First-principles data

r2SCAN+rVV10 predicts that ZrSe<sub>3</sub>(001) [P2<sub>1</sub>/m] deposited on AlN(11-20) [P6<sub>3</sub>mc] has a work of separation W<sub>sep</sub> of 0.407 J m-2, a shortest nearest-neighbor distance across the interface of 2.86 Å and an interface dipole barrier of -0.615 eV.
DFT (r2SCAN) gives GaN with an a-Al<sub>0.5</sub>Si<sub>0.5</sub>O<sub>0.7</sub>N<sub>0.7</sub> overlayer (remark: a learned potential made the glass) a density of the dielectric of 2.60 g/cm3 and an insulator ε<sub>∞</sub> of 3.02.
r2SCAN+rVV10 with HSE06 band edges gives Fm-3m SrTe(100) on P-4m2 CdZnTe2(100) [zincblende (110)] a valence band step from the substrate to the film of -0.0915 eV and a conduction band step from the substrate to the film of 0.577 eV.
r2SCAN+rVV10 with HSE06 band edges predicts that a film of BeO(10-10) [P6<sub>3</sub>mc] on RuAs<sub>2</sub>(010) [Pnnm] has a valence band step from the substrate to the film of -2.72 eV and a conduction band step from the substrate to the film of 5.88 eV.
r2SCAN+rVV10 gives Sn(110) [I4<sub>1</sub>/amd] deposited on MnPd(001) [P4/mmm], coincidence cell 2 a shortest nearest-neighbor distance across the interface of 2.78 Å.
r2SCAN+rVV10 predicts that Ag(111) [Fm-3m] deposited on RbTmO<sub>2</sub>(0001) [R-3m] has a shortest nearest-neighbor distance across the interface of 3.57 Å and an interface dipole barrier of 3.03 eV.
DFT (r2SCAN) gives the Be/Ge(111) contact a specific interfacial energy of 1.32 J m-2.
r2SCAN+rVV10 predicts that Mg(0001) [P6<sub>3</sub>/mmc] deposited on RbDyS<sub>2</sub>(0001) [R-3m], coincidence cell 2 (remark: this method failed a lab check: work of separation) has a work of separation W<sub>sep</sub> of 0.200 J m-2.
r2SCAN+rVV10 predicts that the CuPd(110)/Ca-terminated CaTiO<sub>3</sub>(010) interface (remark: this method failed a lab check: a work of adhesion's change between two substrates) has a work of separation W<sub>sep</sub> of 1.15 J m-2, a work of adhesion W<sub>ad</sub> (at most 2γ_metal) of 1.15 J m-2 and a wetting angle of 114 deg.
r2SCAN+rVV10 gives LiTl(110) [Pm-3m] deposited on PbS(110) [Fm-3m] a shortest nearest-neighbor distance across the interface of 2.39 Å and an interface dipole barrier of -0.101 eV.
r2SCAN+rVV10 gives Pt(111) on Al2O3(01−12) (corundum structure) an interface distance d<sub>int</sub> of 2.11 Å.
r2SCAN+rVV10 gives ZrTe<sub>2</sub>(0001) [P-3m1] deposited on K<sub>3</sub>As(0001) [P6<sub>3</sub>/mmc], coincidence cell 2 a shortest nearest-neighbor distance across the interface of 3.38 Å and an interface dipole barrier of 2.80 eV.
DFT (r2SCAN) gives FeAsTe (P21/c) a calculated energy gap of 0.93 eV.
HSE06 + spin-orbit coupling predicts that an In<sub>x</sub>Ga<sub>1−x</sub>P (x = 0.25)/GaAs<sub>1−x</sub>P<sub>x</sub> (x = 0.6875) heterostructure, coherently strained to (001)-oriented GaAs<sub>0.5625</sub>P<sub>0.4375</sub> has a conduction band step from the first layer to the second layer of -0.0412 eV, a valence band step from the second layer to the first layer of -0.191 eV, a calculated band gap E<sub>g</sub> of the first layer of 2.16 eV and a calculated band gap E<sub>g</sub> of the second layer of 1.93 eV.
r2SCAN+rVV10 with HSE06 band edges predicts that P-4m2 AlInP2(100) [zincblende (110)] on Fm-3m ThO2(110) has a valence band step from the substrate to the film of 3.22 eV and a conduction band step from the substrate to the film of -0.623 eV.
r2SCAN with hybrid band edges gives GaN with an a-Al<sub>0.7</sub>La<sub>0.3</sub>O<sub>1.5</sub> overlayer (remark: a learned potential made the glass) a valence band offset (barrier for holes) of 0.891 eV.
r2SCAN+rVV10 with HSE06 band edges gives a film of CaCN<sub>2</sub>(01-12) [R-3m] on Mg<sub>2</sub>Si(110) [Fm-3m] a valence band step from the substrate to the film of -2.12 eV and a conduction band step from the substrate to the film of 2.20 eV.
r2SCAN+rVV10 with HSE06 band edges gives the MoSi<sub>2</sub>(101) [I4/mmm]/Pr<sub>2</sub>O<sub>2</sub>Te(101) [I4/mmm] interface (remark: this method failed a lab check: a barrier's change between two metals on one substrate; 4f levels left out) an n-SBH of 2.16 eV and a p-SBH of 0.0918 eV.
r2SCAN+rVV10 predicts that AlP(110) [F-43m] deposited on La<sub>3</sub>TaO<sub>7</sub>(001) [Cmcm] has a work of separation W<sub>sep</sub> of 1.80 J m-2, a shortest nearest-neighbor distance across the interface of 1.81 Å and an interface dipole barrier of 2.25 eV.
r2SCAN+DMFT at 600 K with a fixed double counting predicts that Fe<sub>3</sub>MnSi<sub>4</sub> (R3) (double counting: fixed, kelvin: 600) has a relative DMFT spectral weight of the magnetic ions at the poorer gap edge (taken as 0 for no gap or a gap set by a wide band) of 0.00 %.
r2SCAN+rVV10 gives Mo<sub>2</sub>C(010) [Pbcn] deposited on TaO<sub>2</sub>(100) [P4<sub>2</sub>/mnm] a work of separation W<sub>sep</sub> of 2.81 J m-2 and a shortest nearest-neighbor distance across the interface of 2.01 Å.
r2SCAN+rVV10 with HSE06 band edges predicts that the HfSiS(001) [P4/nmm]/BaCu<sub>4</sub>S<sub>3</sub>(021) [Cmcm] interface (remark: this method failed a lab check: a barrier's change between two metals on one substrate) has an n-SBH of 0.448 eV and a p-SBH of 0.419 eV.
r2SCAN+rVV10 with HSE06 band edges gives the NbN(100) [Fm-3m]/BaS(100) [Fm-3m] interface, coincidence cell 2 (remark: this method failed a lab check: a barrier's change between two metals on one substrate) an n-SBH of 0.454 eV and a p-SBH of 2.61 eV.
r2SCAN+rVV10 gives Sn(110) [I4<sub>1</sub>/amd] deposited on Cu<sub>6</sub>Sn<sub>5</sub>(001) [C2/c], coincidence cell 3 a work of separation W<sub>sep</sub> of 1.55 J m-2, a shortest nearest-neighbor distance across the interface of 2.61 Å and a CPD of 0.0461 eV.
r2SCAN+rVV10 gives P-6m2 WC(10-10) on P-4m2 InGaSb2(001) [zincblende (100)] a shortest nearest-neighbor distance across the interface of 2.13 Å and an interface dipole barrier of 1.10 eV.
r2SCAN+rVV10 with HSE06 band edges gives P63/mmc La(0001) on Fm-3m CaO(100) (remark: this method failed a lab check: a barrier's change between two metals on one substrate) an n-SBH of 1.00 eV and a p-SBH of 4.31 eV.
r2SCAN+rVV10 predicts that VRh<sub>3</sub>(111) [Pm-3m] deposited on ScB<sub>12</sub>(111) [Fm-3m] has a work of separation W<sub>sep</sub> of 6.02 J m-2, a shortest nearest-neighbor distance across the interface of 2.19 Å and a CPD of -0.797 eV.
r2SCAN+rVV10 predicts that PrSF(001) [P4/nmm] deposited on Ge(100) [Fd-3m] has a shortest nearest-neighbor distance across the interface of 2.49 Å and an interface dipole barrier of -0.214 eV.
r2SCAN+rVV10 predicts that a phosphorene/Cu<sub>2</sub>WS<sub>4</sub> van der Waals heterostructure has a binding energy per unit area of 14.4 meV/Å², a vertical distance between the layers of 3.34 Å and an interfacial dipole step ΔV of 0.0125 eV.
DFT (r2SCAN) predicts that the Tl/ZnTe(110) contact has a specific interfacial energy of 0.188 J m-2.
r2SCAN+rVV10 with HSE06 band edges gives the Al(110) [Fm-3m]/SrTe(100) [Fm-3m] interface, coincidence cell 2 (remark: this method failed a lab check: a barrier's change between two metals on one substrate) an n-SBH of 0.783 eV and a p-SBH of 1.41 eV.
r2SCAN+rVV10 predicts that Ta<sub>2</sub>B(101) [I4/mcm] deposited on MgF<sub>2</sub>(100) [P4<sub>2</sub>/mnm] has a shortest nearest-neighbor distance across the interface of 2.01 Å and an interface dipole barrier of -0.325 eV.